Simulation summary

Q: What does DFT (PBEsol) give for monoclinic ZrSn3AsTe7 [Cm, No. 8] (widely separated impurity pair)?
A: The shortest As–As distance is 6.710 Å.

Q: What does DFT (PBEsol) give for monoclinic Ge11AsSi4 [Cm, No. 8] (dopants on nearby sites)?
A: The shortest As–As distance is 3.889 Å.